Formula, Case, Theory, Remark, Smallest bond length between N of the adsorbate and Mo of the surface [Å], N-H bond length of the adsorbed species [Å], Adsorbate N–N bond length [Å]
NH2NH on Mo(110) with preadsorbed ethylbenzene (1.7 molecules/nm²), "1.75 nm² cell, PhEt: ethylbenzene", rev-vdW-DF2, the search may have missed a lower arrangement of the layer, 2.17, 1.03, 1.46